Ag3HgCl6 (space group #14); r2SCAN+rVV10; computed energy gap including spin-orbit interaction 0.00 eV
YPtAl2 (space group #63); r2SCAN meta-GGA; Y 4d partial density of states at the Fermi level per eV per Y atom 0.55; Pt 5d partial density of states at the Fermi level per eV per Pt atom 0.13; Al 3p partial density of states at the Fermi level per eV per Al atom 0.24
Pd2Cu2Au5 (space group P-1); r2SCAN meta-GGA; electric field gradient Vzz at Pd 1.19 ×10²¹ V/m²; asymmetry parameter of the electric field gradient at Pd 0.21; Pd quadrupolar coupling magnitude 19.0 MHz; Pd NQR frequency ν_NQR (highest line) 5.65 MHz; electric field gradient Vzz at Cu -1.51 ×10²¹ V/m²; asymmetry parameter of the electric field gradient at Cu 0.10
FeCoPt2 (space group P4/mmm); r2SCAN meta-GGA; imaginary part of the interband dielectric function at 0.5 eV 9.2; imaginary part of the interband dielectric function at 0.75 eV 15; imaginary part of the interband dielectric function at 1 eV 17; imaginary part of the interband dielectric function at 1.25 eV 30; imaginary part of the interband dielectric function at 1.5 eV 33; imaginary part of the interband dielectric function at 2 eV 31
Sr2Ag2In (space group C2/m); r2SCAN meta-GGA; unscreened intraband plasma energy 3.06 eV; lowest principal unscreened plasma frequency 2.36 eV; lowest-energy plasmon 8.75 eV; negative of the ratio of the real to the imaginary part of the permittivity at 633 nm 0.73; solar absorptance at zero transmittance 35 %; luminous transmittance of a 10 nm thick film 38 %
brucite Mg(OH)2 (space group #164); r2SCAN + spin-orbit coupling; r2SCAN+SOC band gap 5.31 eV
ordered NiSb0.75As0.25 (space group #187); r2SCAN meta-GGA; L* (CIELAB colour) 80; redness (a*) 0.00; colour coordinate b* 21; CIELAB chroma C* 21
Ba4YFe3O12 (space group P-1); HSE06 hybrid DFT; computed Eg (direct) 1.78 eV
Mn2Pd8Sn (space group #12); r2SCAN meta-GGA; single-crystal elastic constant C44 71.5 GPa; single-crystal elastic constant C55 35.3 GPa; single-crystal elastic constant C66 72.5 GPa; single-crystal elastic constant C15 -20.8 GPa; single-crystal elastic constant C25 0.9 GPa; single-crystal elastic constant C35 15.1 GPa
Ba3SnSb2O9 (space group #164); HSE06 hybrid DFT; computed bandgap 0.0 eV
TiPd6Au (space group P4/mmm); r2SCAN meta-GGA; NN Pd–Pd separation 2.71 Å; dNN(Ti–Pd) 2.73 Å; dNN(Pd–Au) 2.80 Å
GaAl5 (space group P-3m1); r2SCAN meta-GGA (remark: metallic, and in good metals electrons carry most of the heat); electronic thermal conductivity κe at 300 K estimated using the Wiedemann-Franz law 200 W/m-K; K/G 2.93; longitudinal speed of sound 5.98 km/s; shear wave velocity 2.89 km/s; average elastic wave velocity vm 3.25 km/s; T_Debye 384 K; glass limit of κ_lat 1.0 W/m-K
CsScVBr6 (space group #149); HSE06 hybrid DFT; computed bandgap 3.2 eV
CsMgScSe3 (space group #11); r2SCAN+rVV10; VB1–VB2 splitting 0.15 eV
Rb3Au2TlBi2 (space group #6); r2SCAN+rVV10; me* (DOS) 0.61 m_e; Nc at 300 K 1.2e+19 per cm³; energy offset of the second conduction band from the first 0.79 eV; mh* 0.42 m_e; m*_DOS,h 0.44 m_e; hole effective density of states (Nv) at 300 K 7.4e+18 per cm³
LaNiRhAsP (space group #129); r2SCAN meta-GGA; centroid of the occupied P 3p PDOS (EF = 0) -4.52 eV